Simulation summary

* alpha-quartz silica, P substituting for O (P_O), overall spin moment 0 μB when the defect charge is +5, 1 μB when it is +4: DD-r2SCAN (remark: it has rearranged away from the named sites; an unsure charge correction) ΔQ (+5/+4) 6.18 amu^½ Å, peak atomic displacement for the +5/+4 charge-state pair 0.64 Å
* β-silicon nitride, Pd substituting for Si (Pd_Si), overall spin moment 2 μB when the defect charge is -2, 1 μB when it is -3: DD-r2SCAN ΔQ (-2/-3) 4.69 amu^½ Å, peak atomic displacement for the -2/-3 charge-state pair 0.41 Å
* silicon, Mn interstitial defect (Mn_i), overall spin moment 5 μB when the defect charge is +2, 4 μB when it is +1: HSE06 ΔQ (+2/+1) 0.93 amu^½ Å, peak atomic displacement for the +2/+1 charge-state pair 0.07 Å
* interstitial-type H defect near the boundary of non-crystalline Hf0.5Zr0.5O2 on non-crystalline SiO2, 4.5 Å inside a-Hf0.5Zr0.5O2 from interface 1, coordinated by 1 O (q = +2) or by 1 Hf and 1 Zr (q = -2): HSE06 (remark: one site in one model; its depth differs with its charge; this method missed its lab check; includes rebonding) ΔQ (+1/-1) 7.8 amu^½ Å
* monoclinic hafnium oxide (P21/c), Sr substituting for Hf (Sr_Hf), N↑ − N↓ equivalent to 0 μB at q = 0 and 1 μB at q = -1, higher-lying local minimum at q = -1: DD-r2SCAN (remark: one charge is never the lowest (negative U)) ΔQ (0/-1) 6.66 amu^½ Å, peak atomic displacement for the 0/-1 charge-state pair 1.10 Å
* α-Al2O3 (R-3c), P on O's site, net spin 1 μB at charge +2 and 0 μB at charge +1, in a metastable form at charge +1: r²SCAN (remark: one charge is never the lowest (negative U)) ΔQ (+2/+1) 2.27 amu^½ Å, peak atomic displacement for the +2/+1 charge-state pair 0.24 Å
* N-vacancy defect near the interface of pseudomorphically strained Al0.25Ga0.75N on GaN(0001), d = 6.2 Å from interface 2 into GaN, (000-1) N-face of GaN abutting Al0.25Ga0.75N, NN: 4 Ga: HSE06 (remark: one site in one model; this method missed its lab check) ΔQ (+3/+1) 7.5 amu^½ Å
* 4H-SiC (P63mc), vacancy of Si next to a vacancy of Si, on the quasi-cubic site of Si and the quasi-cubic site of Si, net spin 3 μB at charge -1 and 4 μB at charge -2: r²SCAN (remark: the same atoms are lower as another defect; the spin is unsure; the pair isn't bound at some charges) ΔQ (-1/-2) 3.31 amu^½ Å, peak atomic displacement for the -1/-2 charge-state pair 0.46 Å
* IGZO (P2/m), Co substituting for Ga (Co_Ga), cation-ordered cell, M = 3 μB at charge +1, M = 4 μB at charge 0: HSE06 (remark: the spin is unsure) ΔQ (+1/0) 1.85 amu^½ Å, peak atomic displacement for the +1/0 charge-state pair 0.18 Å
* gallium nitride, W interstitial defect (W_i), N↑ − N↓ equivalent to 1 μB at q = +3 and 2 μB at q = +2, higher-lying local minimum at q = +3: HISS ΔQ (+3/+2) 1.90 amu^½ Å, peak atomic displacement for the +3/+2 charge-state pair 0.10 Å
* carbon (Fd-3m), substitutional Cu (Cu_C), overall spin moment 2 μB when the defect charge is +1, 3 μB when it is 0: r²SCAN (remark: the spin is unsure) ΔQ (+1/0) 0.73 amu^½ Å, peak atomic displacement for the +1/0 charge-state pair 0.07 Å
* zincblende SiGe, vacancy–F defect pair (V_Si–F_i), atomically ordered alloy, net magnetization 2 μB/cell (q = -1), 1 μB/cell (q = -2): HISS (remark: the same atoms are lower as another defect; the spin is unsure) ΔQ (-1/-2) 3.94 amu^½ Å, peak atomic displacement for the -1/-2 charge-state pair 0.52 Å